Simulation summary

Q: What does DFT-r2SCAN give for Cu2InGaSe4 (space group I-4)?
A: The bulk modulus is 65 GPa.

Task: estimate the r2SCAN+U result for Li2Mn4FeAlO8 (space group Cc).
Answer: bulk modulus 100 GPa

Q: What does r2SCAN+U give for α-manganous sulfate?
A: The bulk modulus is 68 GPa.

Q: What does DFT-r2SCAN give for Ba3Mg4Hg2Bi6 (space group C2/m)?
A: The bulk modulus is 34 GPa.

Task: estimate the DFT-r2SCAN result for tetragonal TaNb4Fe4As4 (tantalum niobium iron arsenide) (space group I4/m, tetragonal).
Answer: bulk modulus 185 GPa

Q: What does r2SCAN+rVV10 give for chalcopyrite BeSiAs2 (space group I-42d)?
A: The bulk modulus is 86 GPa.

Q: What does DFT-r2SCAN give for monoclinic Cr2MoO7 (chromium molybdenum oxide) (space group Cm, monoclinic)?
A: The bulk modulus is 142 GPa.

Q: What does DFT-r2SCAN give for orthorhombic LaIrS3 (lanthanum iridium sulfide) (space group Pnma, orthorhombic)?
A: The bulk modulus is 103 GPa.

Q: What does r2SCAN+rVV10 give for orthorhombic Ba3BiAs (barium bismuth arsenide) (space group Pnma, orthorhombic)?
A: The bulk modulus is 27 GPa.

Q: What does DFT-PBEsol give for tetragonal iridium(IV) oxide (space group P4_2/mnm, tetragonal)?
A: The bulk modulus is 299 GPa.

Q: What does DFT-r2SCAN give for tetragonal CaPbAs2O8 (space group I-4m2, tetragonal)?
A: The bulk modulus is 108 GPa.

Task: estimate the r2SCAN+rVV10 result for orthorhombic cesium dibromoiodate(I) (space group Pnma, orthorhombic).
Answer: bulk modulus 12 GPa

Q: What does DFT-PBEsol give for Sc2V2SnGe (space group I4mm)?
A: The bulk modulus is 111 GPa.

Q: What does DFT-PBEsol give for tetragonal CrNb5O6 (chromium niobium oxide) (space group P4/mmm, tetragonal)?
A: The bulk modulus is 259 GPa.

Q: What does DFT-PBEsol give for orthorhombic HfFeP (hafnium iron phosphide) (space group Pnma, orthorhombic)?
A: The bulk modulus is 231 GPa.

Q: What does DFT-r2SCAN give for SrCa2RuH8 (space group P-3m1)?
A: The bulk modulus is 40 GPa.

Task: estimate the DFT-r2SCAN result for orthorhombic BaFe4As4 (barium iron arsenide) (space group Pmm2, orthorhombic).
Answer: bulk modulus 60 GPa

Q: What does DFT-r2SCAN give for hexagonal alpha-dialuminum trisulfide?
A: The bulk modulus is 36 GPa.

Task: estimate the r2SCAN+rVV10 result for orthorhombic MnNb4Te4 (manganese niobium telluride) (space group Ibam, orthorhombic).
Answer: bulk modulus 30 GPa

Task: estimate the r2SCAN+U result for monoclinic TiNbO4 (titanium niobium oxide) (space group C2/m, monoclinic).
Answer: bulk modulus 234 GPa

Q: What does r2SCAN+U give for orthorhombic Mn3Fe8O16 (manganese iron oxide) (space group Ama2, orthorhombic)?
A: The bulk modulus is 171 GPa.

Task: estimate the DFT-r2SCAN result for Li2BeCl4 (space group I-42d).
Answer: bulk modulus 16 GPa

Task: estimate the DFT-r2SCAN result for Ni3Pd5Se2 (space group P1).
Answer: bulk modulus 154 GPa

Task: estimate the r2SCAN+rVV10 result for AgAu6Zn2Al (space group P4mm).
Answer: bulk modulus 145 GPa